{"formula": "elementary step SiH3CH3* → SiH2CH3* + H* on the Si termination of tetragonal WSi2(112) at 6.4 nm⁻² Br precoverage", "case": "1.24 nm² cell", "xc": "harmonic transition-state theory on RPBE//rev-vdW-DF2", "remark": "the surface itself rearranges; the layer has a lower arrangement that the search missed; the reactant is unbound in this method, so this means little", "log10(k1/s⁻¹), forward step, T = 200 °C": -7.5, "log10(k1/s⁻¹), forward step, T = 300 °C": -4.5, "log10(k1/s⁻¹), forward step, T = 400 °C": -2.4}
{"formula": "reaction OH* → H* + O* on Ru/Si-terminated CsCl-type RuSi(110) precovered with 10.3 O per nm²", "case": "0.97 nm² cell", "xc": "harmonic transition-state theory on optB88-vdW//rev-vdW-DF2", "remark": "the same calculation in rev-vdW-DF2 missed its lab check on clean surfaces' barriers; the surface itself rearranges; the layer rearranges into a lower form than its reference; the layer has a lower arrangement that the search missed; counts from the reactant's rearranged layer; may include a further rebuilding of the surface; the barrier may be too low, as DFT didn't follow the whole path", "log10(k1/s⁻¹), forward step, T = 200 °C": 1.6, "log10(k1/s⁻¹), forward step, T = 300 °C": 3.5, "log10(k1/s⁻¹), forward step, T = 400 °C": 4.9}
{"formula": "reaction Hf(N(CH3)2)Cp(NH)* + H* → HfCp(NH)* + HN(CH3)2* on Hf/N-terminated HfN(100)", "xc": "harmonic transition-state theory on rev-vdW-DF2", "remark": "this method missed its lab check on barriers; a lower minimum lies just before the saddle", "base-10 logarithm of the per-site forward rate constant in s⁻¹ at 200 °C and unit coverages": -6.7, "base-10 logarithm of the per-site forward rate constant in s⁻¹ at 300 °C and unit coverages": -3.2, "base-10 logarithm of the per-site forward rate constant in s⁻¹ at 400 °C and unit coverages": -0.7}
{"formula": "*SiHI → *SiH + *I on the Co/Si-terminated CoSi2(110) facet", "xc": "harmonic transition-state theory on r²SCAN+rVV10//rev-vdW-DF2", "remark": "the same calculation in rev-vdW-DF2 missed its lab check on barriers", "log10(k1/s⁻¹), forward step, T = 200 °C": 10.2, "log10(k1/s⁻¹), forward step, T = 300 °C": 10.6, "log10(k1/s⁻¹), forward step, T = 400 °C": 10.8, "log10(k_rev/s⁻¹) at 300 °C, per site at unit coverages": 2.3}
{"formula": "the reaction AlH(Cp)* → AlH* + (Cp)* on Al-terminated NiAl(100)", "xc": "harmonic transition-state theory on optB88-vdW//rev-vdW-DF2", "remark": "the same calculation in rev-vdW-DF2 missed its lab check on barriers; an adsorbate's ring lies on the surface, and has nearly left its metal; the barrier may be far too high, as the path may not begin at the reactant's lowest pose; no saddle, as the path falls straight to the products", "log10(k1/s⁻¹), forward step, T = 200 °C": 7.3, "log10(k1/s⁻¹), forward step, T = 300 °C": 8.5, "log10(k1/s⁻¹), forward step, T = 400 °C": 9.4}
{"formula": "cyclo[C(CH3)CH2CH2CH2CH2]* → cyclo[C(CH3)CH2CH2CH2CH]* + H* over Si-terminated HfSi(210) in the b < c < a axis setting", "xc": "harmonic transition-state theory on RPBE//rev-vdW-DF2", "log10(k1/s⁻¹), forward step, T = 200 °C": 9.6, "log10(k1/s⁻¹), forward step, T = 300 °C": 10.3, "log10(k1/s⁻¹), forward step, T = 400 °C": 10.8, "log10(k_rev/s⁻¹) at 300 °C, per site at unit coverages": 7.2}
{"formula": "the reaction SiF3I* → SiF3* + I* on Si-terminated ZrSi2(021) (axes c < a < b)", "xc": "harmonic transition-state theory on rev-vdW-DF2", "remark": "this method missed its lab check on barriers; the saddle is mainly another motion than the bond's breaking", "log10(k1/s⁻¹), forward step, T = 200 °C": 11.0, "log10(k1/s⁻¹), forward step, T = 300 °C": 11.2, "log10(k1/s⁻¹), forward step, T = 400 °C": 11.3, "log10(k_rev/s⁻¹) at 300 °C, per site at unit coverages": -3.9, "log10 γ at 300 °C, γ = reaction probability per gas-surface collision": -1.7}
{"formula": "ring-opening step cyclo[CCHCHCHCH]* → CHCHCHCHC* on the Si-terminated Mo5Si3(110) surface", "xc": "harmonic transition-state theory on RPBE//rev-vdW-DF2", "log10(k1/s⁻¹), forward step, T = 200 °C": 1.0, "log10(k1/s⁻¹), forward step, T = 300 °C": 3.0, "log10(k1/s⁻¹), forward step, T = 400 °C": 4.5, "log₁₀ of the backward rate constant kb (s⁻¹) at 300 °C": 4.3}
{"formula": "reaction Al(CH3)2Cl* → Al(CH3)Cl* + CH3* on Al-terminated γ-TiAl(110) precovered with 8.8 CH3 per nm²", "case": "1.37 nm² cell", "xc": "harmonic transition-state theory on optB88-vdW//rev-vdW-DF2", "remark": "the same calculation in rev-vdW-DF2 missed its lab check on clean surfaces' barriers; the surface itself rearranges; the layer rearranges into a lower form than its reference; an adsorbed state may be short-lived; the layer has a lower arrangement that the search missed; the barrier may be too high, as the path starts above the reactants' lowest state; the saddle has no imaginary mode on a rigid slab; counts from the reactant's rearranged layer; the top may be too high, as its layer is in a higher form than the reactant's; the search may have missed a lower arrangement of the layer; may include a further rebuilding of the surface; the layer is metastable; DFT didn't follow the whole path; may be too fast, as any rise to the separated fragments isn't counted", "log10(k1/s⁻¹), forward step, T = 200 °C": 6.4, "log10(k1/s⁻¹), forward step, T = 300 °C": 7.4, "log10(k1/s⁻¹), forward step, T = 400 °C": 8.1}
{"formula": "reaction Ru(tmm)(CO)3* → Ru(tmm)(CO)2* + CO* on Al-terminated RuAl(100) precovered with 16.1 H per nm²", "case": "1.61 nm² cell, tmm: trimethylenemethane", "xc": "harmonic transition-state theory on r²SCAN+rVV10//rev-vdW-DF2", "remark": "the same calculation in rev-vdW-DF2 missed its lab check on clean surfaces' barriers; may be too fast, as any rise to the separated fragments isn't counted", "log10(k1/s⁻¹), forward step, T = 200 °C": 4.1, "log10(k1/s⁻¹), forward step, T = 300 °C": 5.5, "log10(k1/s⁻¹), forward step, T = 400 °C": 6.5, "base-10 logarithm of the reaction probability per incident gas molecule at 300 °C, if not blocked by the layer": 0.0}
{"formula": "elementary step CCCHC(C)O* → CHCC* + CCO* over Al/Cu-terminated η2-CuAl(001) with lattice axes ordered b < c < a", "xc": "harmonic transition-state theory on optB88-vdW//rev-vdW-DF2", "remark": "the same calculation in rev-vdW-DF2 missed its lab check on barriers; the surface itself rearranges; a much lower path may exist", "log10(k1/s⁻¹), forward step, T = 200 °C": -1.4, "log10(k1/s⁻¹), forward step, T = 300 °C": 1.4, "log10(k1/s⁻¹), forward step, T = 400 °C": 3.3}
{"formula": "reaction Ru(C2H5)Cp(CO)2* → Ru(C2H5)(CO)2* + (Cp)* on Ru(10-11)", "xc": "harmonic transition-state theory on r²SCAN+rVV10//rev-vdW-DF2", "remark": "the same calculation in rev-vdW-DF2 missed its lab check on barriers; DFT didn't follow the whole path", "log10(k1/s⁻¹), forward step, T = 200 °C": 10.5, "log10(k1/s⁻¹), forward step, T = 300 °C": 11.0, "log10(k1/s⁻¹), forward step, T = 400 °C": 11.3, "log10(k_rev/s⁻¹) at 300 °C, per site at unit coverages": -5.1, "log10 γ at 300 °C, γ = reaction probability per gas-surface collision": 0.0}
{"formula": "surface reaction PtI2_ads → PtI_ads + I_ads on single-crystal Pt(111)", "xc": "harmonic transition-state theory on r²SCAN+rVV10//rev-vdW-DF2", "remark": "the same calculation in rev-vdW-DF2 missed its lab check on barriers", "log10(k1/s⁻¹), forward step, T = 200 °C": 9.7, "log10(k1/s⁻¹), forward step, T = 300 °C": 10.1, "log10(k1/s⁻¹), forward step, T = 400 °C": 10.5, "log10(k_rev/s⁻¹) at 300 °C, per site at unit coverages": 9.3}
{"formula": "cleavage of NbF5* into NbF4* + F* on a NbSi2(10-12) slab terminated by Si and pre-covered by 3.3 N(CH3)2 per nm²", "case": "1.53 nm² cell", "xc": "harmonic transition-state theory on r²SCAN+rVV10//rev-vdW-DF2", "remark": "the same calculation in rev-vdW-DF2 missed its lab check on clean surfaces' barriers; the surface itself rearranges; an adsorbed state may be short-lived; the search may have missed a lower arrangement of the layer; may be too fast, as any rise to the separated fragments isn't counted", "log10(k1/s⁻¹), forward step, T = 200 °C": 12.7, "log10(k1/s⁻¹), forward step, T = 300 °C": 12.7, "log10(k1/s⁻¹), forward step, T = 400 °C": 12.6}
{"formula": "SiH3CH3* dissociation to SiH2CH3* + H* on the (112) face of Si-terminated tetragonal MoSi2 carrying 2.4 (CH3)3CN per nm²", "case": "1.65 nm² cell", "xc": "harmonic transition-state theory on optB88-vdW//rev-vdW-DF2", "remark": "the same calculation in rev-vdW-DF2 missed its lab check on clean surfaces' barriers", "log10(k1/s⁻¹), forward step, T = 200 °C": -2.2, "log10(k1/s⁻¹), forward step, T = 300 °C": 0.0, "log10(k1/s⁻¹), forward step, T = 400 °C": 1.5, "log10(k_rev/s⁻¹) at 300 °C, per site at unit coverages": -3.1, "base-10 logarithm of the reaction probability per incident gas molecule at 300 °C, if not blocked by the layer": -11.6}
{"formula": "metal–ligand bond cleavage on Ir(100) (Ir(cyclo[C(CH2CH2)CHCHCHCH])(chd)* → Ir(chd)* + cyclo[C(CH2CH2)CHCHCHCH]*)", "case": "chd: 1,3-cyclohexadiene", "xc": "harmonic transition-state theory on RPBE//rev-vdW-DF2", "remark": "an adsorbate's ring lies on the surface, and has nearly left its metal", "log10(k1/s⁻¹), forward step, T = 200 °C": 4.3, "log10(k1/s⁻¹), forward step, T = 300 °C": 5.8, "log10(k1/s⁻¹), forward step, T = 400 °C": 6.9}
{"formula": "reaction AlH(CH3)2* → Al(CH3)2* + H* on Al-terminated θ-CuAl2(001) precovered with 1.1 iPr-amd per nm²", "case": "1.83 nm² cell, iPr-amd: N,N'-diisopropylacetamidinate", "xc": "harmonic transition-state theory on rev-vdW-DF2", "remark": "this method missed its lab check on clean surfaces' barriers", "log10(k1/s⁻¹), forward step, T = 200 °C": 8.4, "log10(k1/s⁻¹), forward step, T = 300 °C": 9.2, "log10(k1/s⁻¹), forward step, T = 400 °C": 9.8, "log10(k_rev/s⁻¹) at 300 °C, per site at unit coverages": 12.0, "base-10 logarithm of the reaction probability per incident gas molecule at 300 °C, if not blocked by the layer": 0.0}
{"formula": "reaction NH3* + Br* → NH2* + HBr* on Al-terminated D023-ZrAl3(110)", "xc": "harmonic transition-state theory on RPBE//rev-vdW-DF2", "base-10 logarithm of the per-site forward rate constant in s⁻¹ at 200 °C and unit coverages": -3.5, "base-10 logarithm of the per-site forward rate constant in s⁻¹ at 300 °C and unit coverages": -0.9, "base-10 logarithm of the per-site forward rate constant in s⁻¹ at 400 °C and unit coverages": 1.0, "log10(k_rev/s⁻¹) at 300 °C, per site at unit coverages": 7.9}
{"formula": "H atom transfer from adsorbed HN(CH3)2 to the Al-terminated Ni2Al3(10-11) surface, leaving N(CH3)2*", "xc": "harmonic transition-state theory on r²SCAN+rVV10//rev-vdW-DF2", "remark": "the same calculation in rev-vdW-DF2 missed its lab check on barriers", "log10(k1/s⁻¹), forward step, T = 200 °C": 6.0, "log10(k1/s⁻¹), forward step, T = 300 °C": 7.3, "log10(k1/s⁻¹), forward step, T = 400 °C": 8.2, "log10(k_rev/s⁻¹) at 300 °C, per site at unit coverages": 0.5, "log10 γ at 300 °C, γ = reaction probability per gas-surface collision": 0.0}
{"formula": "the reaction Ti(CH3)2Cp2* + H* → Ti(CH3)Cp2* + CH4* on Si-terminated C49-TiSi2(021) (axes a < c < b)", "xc": "harmonic transition-state theory on RPBE//rev-vdW-DF2", "remark": "the saddle is only one stage's, and another may be higher; the barrier may be far too high, as the path may not begin at the reactant's lowest pose; DFT didn't follow the whole path", "base-10 logarithm of the per-site forward rate constant in s⁻¹ at 200 °C and unit coverages": 4.4, "base-10 logarithm of the per-site forward rate constant in s⁻¹ at 300 °C and unit coverages": 6.1, "base-10 logarithm of the per-site forward rate constant in s⁻¹ at 400 °C and unit coverages": 7.3, "log10(k_rev/s⁻¹) at 300 °C, per site at unit coverages": -1.0}
{"formula": "SiH4* dissociation to SiH3* + H* over Si-precovered, Si-terminated NiSi2(111) (15.6 adatoms/nm²)", "case": "1.15 nm² cell", "xc": "harmonic transition-state theory on rev-vdW-DF2", "remark": "this method missed its lab check on clean surfaces' barriers", "log10(k1/s⁻¹), forward step, T = 200 °C": 3.4, "log10(k1/s⁻¹), forward step, T = 300 °C": 4.8, "log10(k1/s⁻¹), forward step, T = 400 °C": 5.7, "log10 γ at 300 °C, γ = reaction probability per gas-surface collision": -7.4}
{"formula": "[CH3][N]1[Si]2[N]([CH3])[C]12[CH3]* → cyclo[C(CH3)(NCH3)N(CH3)Si]* step at the Ni(111) surface", "xc": "harmonic transition-state theory on optB88-vdW//rev-vdW-DF2", "remark": "the same calculation in rev-vdW-DF2 missed its lab check on barriers; further bonds break past the saddle", "log10(k1/s⁻¹), forward step, T = 200 °C": 2.3, "log10(k1/s⁻¹), forward step, T = 300 °C": 3.7, "log10(k1/s⁻¹), forward step, T = 400 °C": 4.7}
{"formula": "the reaction Mo(CH2CHCHCH2)3* → Mo(CH2CHCHCH2)2(CH2CHCCH2)* + H* on Mo(110)", "xc": "harmonic transition-state theory on RPBE//rev-vdW-DF2", "remark": "the barrier may be far too high, as the path may not begin at the reactant's lowest pose", "log10(k1/s⁻¹), forward step, T = 200 °C": 4.7, "log10(k1/s⁻¹), forward step, T = 300 °C": 6.4, "log10(k1/s⁻¹), forward step, T = 400 °C": 7.6}
{"formula": "Si2H6* + Cl* -> SiH3SiH2* + HCl* on Ni/Si-terminated NiSi(111), Cl precoverage 6.9 per nm²", "case": "1.16 nm² cell", "xc": "harmonic transition-state theory on optB88-vdW//rev-vdW-DF2", "remark": "the same calculation in rev-vdW-DF2 missed its lab check on clean surfaces' barriers; the layer rearranges into a higher form than its reference, and a lower one may exist; the surface itself rearranges", "base-10 logarithm of the per-site forward rate constant in s⁻¹ at 200 °C and unit coverages": -2.0, "base-10 logarithm of the per-site forward rate constant in s⁻¹ at 300 °C and unit coverages": 0.5, "base-10 logarithm of the per-site forward rate constant in s⁻¹ at 400 °C and unit coverages": 2.2}